Computed values

formula, space group, system, method, result
Ti7Nb2, "P-6m2, no. 187", +1.6% [0001] uniaxial strain, PET-OMat-S (machine-learned potential), "energy relative to the unstrained cell 3.142 meV/atom; uniaxial stress, positive in tension 3.615 GPa"
V4MoAs3, I4/mcm, -, DFT (PBE), volume 14.3 Å³/atom
Zn3Bi2S2Cl8, C2/m, -, DFT-LDA, energy of formation -1.22 eV/atom
nickel monosilicide, "Pmmn, no. 59", +1.2% [010] uniaxial strain, WC, density of states within about 0.2 eV of the Fermi level 0.274 states/eV per atom; mean Fermi velocity 5.746 10⁵ m/s